Within rev-vdW-DF2, tungsten silicide(112) (I4/mmm, no. 139) (outer planes as cut: Si/W/Si/Si at depths of 0.0/0.7/1.3/2.0 Å, axes: 3.2 × 3.2 × 7.9 Å) (remark: not checked against measurements) is found to have a workfunction of 4.90 eV. In the lab, WSi2 (I4/mmm) shows a work function of 4.7 eV (approximate mid-value of reported values).
Within CCSD(T)//ωB97X-D3(BJ), the gas-phase protolysis SiCl4 + N2H4 → SiCl3NHNH2 + HCl (remark: the same calculation in ωB97M-V missed its lab check on activation energies) is found to have an enthalpy of activation at 298 K (singlet pathway, from separated reactants) of 59.7 kJ/mol.
Within harmonic transition-state theory on rev-vdW-DF2, *CH3C(O)CHCCH2 → *CH3C(O)CHCCH + *H over Mo(321) (remark: this method missed its lab check on barriers) is found to have a decadic logarithm of the forward rate coefficient in s⁻¹ at 200 °C of 9.7, a decadic logarithm of the forward rate coefficient in s⁻¹ at 300 °C of 10.3, a decadic logarithm of the forward rate coefficient in s⁻¹ at 400 °C of 10.8, a log10 of the reverse rate constant in s⁻¹ at 300 °C, per site at unit coverages of 2.0 and a log10 γ at 300 °C, γ = reaction probability per gas-surface collision of 0.0.
Within B2GP-PLYP-D3(BJ)//ωB97X-D3(BJ), the gas-phase ion-pair formation e⁻ + SiH(NsBu2) → SiH⁻ + NsBu2⁺ (rearranged) + e⁻ (remark: not checked against measurements) is found to have a thermodynamic threshold energy at 0 K of 7.33 eV.
Within transition-state theory on r²SCAN+rVV10, a stepped W(110) surface with a single Ta adatom at a close-packed step (remark: this method missed its lab check on barriers; the slab's magnetism may be an artefact; the prefactor is assumed, and may be tenfold off) is found to have an interlayer mass-transport rate per path, exchange mechanism, downward, at 25 °C of 1.3e-12 s⁻¹, an interlayer mass-transport rate per path, exchange mechanism, downward, at 100 °C of 9.1e-08 s⁻¹, an interlayer mass-transport rate per path, exchange mechanism, downward, at 250 °C of 0.029 s⁻¹ and an interlayer mass-transport rate per path, exchange mechanism, downward, at 400 °C of 33 s⁻¹.
Within ωB97M-V/SMD//B3LYP-D4, the aqueous cleavage of the Sb-O bond of Sb(OH)2-OSb(OH)2 (a cluster model of the native oxide of a III-V compound of Sb) by H2O2 (keeping its O-O bond) (associative attack at 1 molar etchant, with 3 more water molecules included explicitly) (remark: this method missed its lab check) is found to have a ΔG of the reactant complex vs. separated reactants (25 °C) of 20.0 kJ/mol, a relative Gibbs free energy of TS1 (Sb-O bond forming and 2 H transfers, 25 °C, separated reactants set to zero) of 75.6 kJ/mol, a Gibbs energy of the addition intermediate at 25 °C measured from the isolated reactants of 32.3 kJ/mol and a relative free energy of the product complex (PC) at 25 °C, with the sum of the isolated reactants set to zero of 26.4 kJ/mol.
Within ωB97M-V/SMD//B3LYP-D4, the first intermediate in the aqueous cleavage of the Si-N bond of Si(NH2)2F-NHSiH3 (a cluster model of silicon nitride) by acid hydrolysis with H3O⁺ (6 further explicit waters, etchant at 1 mol/L, associative path; at this point: adduct) is found to have a Si-N WBO (bond to leaving group) of 0.79, a charge of the central Si in Knizia's intrinsic atomic orbital scheme of 1.82 e, a net atomic charge of the leaving N from IAO population analysis of -1.18 e and a Wiberg bond index of the newly formed Si–O bond of 0.56.
the aqueous equilibrium [RuO3(OH)(H2O)] ⇌ [RuO4]⁻ + H2O + H⁺ was studied in ωB97M-V/C-PCM//B3LYP-D4 with no outer waters and a literature proton hydration energy (remark: the same calculation in ωB97M-V/SMD missed its lab check), where its −log₁₀ Ka (T = 25 °C) equals -5.2.
Within r²SCAN+rVV10//rev-vdW-DF2, the reaction of adsorbed NH3 with adsorbed Br to give adsorbed NH2 and HBr on the Si-terminated hexagonal MoSi2(10-11) surface (remark: not checked against measurements; the surface itself rearranges) is found to have a reaction energy for separately adsorbed reactants and products of 1.00 eV.
the reaction Ru(PhEt)* + O* → Ru(cyclo[C(CH2CH2)CHCHCHCHCH])* + OH* on Ru(10-15) (PhEt: ethylbenzene) was studied in r²SCAN+rVV10//rev-vdW-DF2 (remark: this method puts whole depositions too far uphill), where its reaction energy for separately adsorbed reactants and products equals 0.07 eV.
a free-standing HfO2 slab (parent phase: tetragonal P42/nmc, orientation: (101), cation layers: 5) (indexing cell 3.6 × 3.6 × 5.2 Å, biaxial strain: +3%, adsorbates: none, symmetry: constrained) was studied in r²SCAN+rVV10 (remark: not checked against measurements; keeps its phase only while its symmetry is held), where its E_surf (mean of both faces, relative to the equally strained crystal) equals 1.78 J m-2, its relative energy (unstrained monoclinic P21/c bulk taken as zero) equals 695.9 meV per cation, its excess energy over the most stable geometry identified for the same slab equals 59 meV per cation and its abs(E_vac(top face) − E_vac(bottom face)) equals 0.00 eV.
Within DFT-r2SCAN, a Zn atom (bonded to 5 O; to 4 O without the defect; 2.55 Å from the defect) at interstitial H (charge -1; as a hydroxyl; nearest metals Zn at 2.5 Å, Zn at 2.6 Å, Ga at 2.9 Å, In at 3.4 Å and Ga at 3.5 Å) in amorphous In-Ga-Zn oxide (In:Ga:Zn = 1:1:2) (remark: such values missed their lab check; a learned potential made the glass; metals trap two of the electrons, and in HSE06 such forms are almost never as stable as charge +1) is found to have a QCC C_Q for Zn-67 of -8.8 MHz and a ηQ of 0.85.
Within HSE06 on r²SCAN geometries, an O atom (bonded to 2 In and 2 Ga; 3.86 Å from the defect) at an O vacancy (charge 0; the missing O was bonded to 2 In, 1 Ga and 1 Zn; nearest metals Ga at 1.4 Å, Zn at 1.6 Å, In at 2.5 Å, In at 2.9 Å and Ga at 3.1 Å) in amorphous InGaZnO4 of low density (5.53 g/cm³) (remark: such values missed their lab check; a learned potential made the glass) is found to have a ¹⁷O QCC (C_Q) of -2.73 MHz.
Within rev-vdW-DF2, an ordered monolayer of the alkene C8H8 (Si-H* + R-CH=CH2 → Si-CH2CH2R*, R = phenyl) on H:Si(100)-(2×1) with one Si–H bond per dimer atom (molecular coverage 3.38 nm⁻², 2 per periodic cell) (remark: not checked against measurements) is found to have a ΔE_rxn per molecule (vs uncoated surface + gas, negative if favourable) of -1.60 eV and a SAM formation energy per area vs the unfunctionalized surface and gas-phase precursor (favorable when negative) of -5.4 eV/nm².
the gas-phase dissociative ionization e⁻ + WF3Cl → WF2Cl + F⁺ + 2 e⁻ was studied in r²SCAN-D4//ωB97X-D3(BJ) (remark: not checked against measurements; a ground state's spin is unsure), where its thermodynamic threshold energy at 0 K equals 22.83 eV.
an isolated neutral Si–Mn atom pair (zero of energy at infinitely separated atoms, lowest electronic state obtained) was studied in scalar-relativistic ωB97M-V (remark: not checked against measurements), where its E_int at R = 0.15 Å equals 11841.0 eV, its E_int at R = 0.2 Å equals 6776.9 eV, its E_int at R = 0.25 Å equals 4329.1 eV, its E_int at R = 0.3 Å equals 2871.6 eV, its E_int at R = 0.35 Å equals 1939.9 eV and its E_int at R = 0.4 Å equals 1355.0 eV.
Within RPBE at r²SCAN's lattice, interstitial O in wurtzite ZnO (P63mc) (charge +1, C1 symmetry, local vibrational mode: the only one, mainly a stretch of O-O) (remark: its lab check passed, but had no case like this) is found to have a harmonic vibrational wavenumber of 907 1/cm.
An In atom (bonded to 6 O at 2.13 to 2.26 Å) in amorphous 3:1:1 indium-gallium-zinc oxide (sample 3, generated by quenching, no defect introduced) was studied in LAK on r²SCAN geometries (remark: such values missed their lab check, which had only other elements; a learned potential made the glass), where its ¹¹⁵In nuclear quadrupole coupling constant (C_Q) equals -186 MHz.
An O atom (bonded to 3 In and 1 Zn; 3.25 Å from the defect) at an O vacancy (charge 0; the missing O was bonded to 2 In and 2 Zn; nearest metals In at 1.7 Å, Zn at 2.3 Å, In at 2.5 Å, Zn at 2.6 Å and Zn at 3.1 Å) in a-In-Zn-O (cation ratio In:Zn = 1:3) was studied in HSE06 on r²SCAN geometries (remark: such values missed their lab check; a learned potential made the glass; it may ionize in a larger cell; includes a lasting rearrangement of the glass; the sign means little, as η is near 1), where its ¹⁷O QCC (C_Q) equals -3.56 MHz.
an O vacancy that has trapped two H in amorphous In–Ga–Zn oxide of composition In:Ga:Zn = 5:1:6 was studied in DFT-HSE06 (remark: a learned potential made the glass; not checked against measurements), where its σ of the lowest single-hop Em over sites (H transfer from metal to metal, charge 0) equals 0.49 eV.
Within DFT-PBEsol, randomly placed Al vacancies in Al3V (I4/mmm) (D022 structure, 6.2 per 100 lattice sites, or 8% of the Al sites, begun with parallel moments) (remark: a cell changed shape, which a film might not allow) is found to have a ρ of 3.68 g/cm^3 and a relative volume difference from the pristine crystal with the same number of sites (uncertain by 0.5 percentage points or more) of -2.0 %.
the formation of the SiF3⁺/O⁻ ion pair in electron collisions with free SiF3O molecules was studied in ωB97M-V//ωB97X-D3(BJ) (remark: not checked against measurements), where its thermodynamic threshold energy at 0 K equals 12.55 eV.
Al(CH3CH(CH2)CH3)3F adsorbed on a (100)-oriented, aluminum-terminated RuAl substrate was studied in optB88-vdW//rev-vdW-DF2 (remark: the same calculation in rev-vdW-DF2 missed its lab check), where its formation energy ΔEf with respect to solid aluminum and gaseous CH4, HF and H2 equals 3.15 eV.
an isolated neutral Kr–La atom pair (lowest-energy spin-unrestricted solution found) was studied in scalar-relativistic r²SCAN (remark: spin-contaminated, so the true ground state's may differ), where its Nα − Nβ at R = 2.4 Å equals 1, its Nα − Nβ at R = 2.6 Å equals 1 and its Nα − Nβ at R = 2.8 Å equals 1.
Within DFT-HSE06, a Si atom (bonded to 3 Si at 2.33 Å; 0.0 Å from the defect's centre; 0.9 Å into the Si from the interface) at a Si dangling bond (backed by three Si, a centre of the Pb family) (charge 0; spin moment 1 μB; 0.9 Å into the Si from the interface) in a stack of SiO2/Si(111) (remark: one small model of the interface) is found to have a ground-state IAO charge of Si of -0.01 e.
interstitial H in amorphous In-Ga-Zn oxide (In:Ga:Zn = 1:3:2) (mean over sites) was studied in HISS (remark: a learned potential made the glass; not checked against measurements), where its conduction band minimum minus the (+1/-1) transition level (hydride centers only at charge -1) equals -0.25 eV.
gaseous Mo(NCMe) (name: (acetonitrile)molybdenum) was studied in ωB97M-V//ωB97X-D3(BJ), where its lowest-energy spin multiplicity equals 5.
Within DFT-r2SCAN, an In atom (with a share of the trapped electrons; neighbours O at 2.08, 2.15, 2.24, 2.41 and 2.48 Å; nearest metal Ga at 2.58 Å; 1.77 Å from the defect) at an O vacancy holding one H (charge -1; as H on metal; the missing O was bonded to 1 In and 3 Zn; nearest metals Ga at 1.5 Å, In at 1.8 Å, Zn at 2.5 Å, Zn at 2.6 Å and Zn at 3.3 Å) in amorphous In-Ga-Zn oxide (In:Ga:Zn = 1:1:4) (remark: not checked against measurements; a learned potential made the glass; metals trap two of the electrons, and in HSE06 such forms are almost never as stable as charge +1; without the cell's charged background, about 0.2 eV higher per unit of positive charge; with the core hole its sign may differ) is found to have an In 1s XPS binding energy shift (initial-state approximation) referenced to the mean of all In sites in the defect-free film of -0.22 eV and an initial-state contribution to the In 1s binding energy shift, referenced to the same atom with no defect present of -0.03 eV.
Within harmonic transition-state theory on RPBE//rev-vdW-DF2, the reaction Ir(hfac)(CO)2* + O* → Ir(CO)2* + CF3C(O)2CHC(CF3)O* on Ir(111) (hfac: hexafluoroacetylacetonate) (remark: only an estimate, as no saddle converged) is found to have a log10 k_fwd (s⁻¹ per site, unit coverages) at 200 °C of -5.0, a log10 k_fwd (s⁻¹ per site, unit coverages) at 300 °C of -1.5, a log10 k_fwd (s⁻¹ per site, unit coverages) at 400 °C of 0.9 and a log10 of the reverse rate constant in s⁻¹ at 300 °C, per site at unit coverages of -4.9.
Within r²SCAN + spin-orbit coupling + Boltzmann transport with a constant mean free path, lutetium tritelluride (Cmcm, no. 63) (r²SCAN geometry, a < c < b setting) (remark: the same calculation in r2SCAN missed its lab check; without dispersion, so weakly bound layers or chains may lie too far apart; so anisotropic that a polycrystal's value can lie far from the mean; numerically unsure, as it hardly conducts in one direction) is found to have a low-field ordinary Hall constant at 295 K for a field applied along the a direction (positive if hole-like) of -2.13 ×10⁻¹⁰ m³/C, an ordinary RH (B ∥ b, B → 0, 295 K) of 0.057 ×10⁻¹⁰ m³/C, an ordinary weak-field Hall coefficient at 295 K with the field along the c axis (negative for electron-like carriers) of -13.3 ×10⁻¹⁰ m³/C and an ordinary ⟨RH⟩ (295 K, B → 0, orientation average) of -5.11 ×10⁻¹⁰ m³/C.
O interstitial in an amorphous Ga-Zn mixed oxide (Ga:Zn = 1:2 by moles of metal) (at a site where it rests at charge 0 as a peroxide ion, with O bonded to Zn at 1.97 Å, Zn at 2.04 Å, Zn at 2.20 Å, and O bonded to Zn at 2.01 Å, Ga at 2.20 Å, Zn at 2.50 Å) was studied in DFT-r2SCAN (remark: a learned potential made the glass; not checked against measurements, and a related check on crystals missed; a single hole may be bound too weakly; one site in one model), where its (0/1−) CTL below the CBM equals 0.61 eV and its (0/1−) CTL above the VBM equals 0.93 eV.
Within RPBE//r²SCAN+rVV10, the reaction CH3O3S* + H2 → MeSO3H + H* at a full inhibitor layer of methanesulfonic acid (bound by MeSO3H → CH3SO3* + ½ H2; 5.4 per nm²) on bare Cu(111) (1.48 nm² cell) (remark: r2SCAN+rVV10 missed its lab check on layers' densities and losses) is found to have an activation barrier from the adsorbed state of 0.41 eV, an energy of the transition state with respect to the separated reactants of 0.93 eV, a reaction energy to the adsorbed products, relative to the separated reactants of -0.21 eV, a ΔEr for non-interacting reactants going to non-interacting products of -1.20 eV and an energy of desorption of the volatile product of -0.99 eV.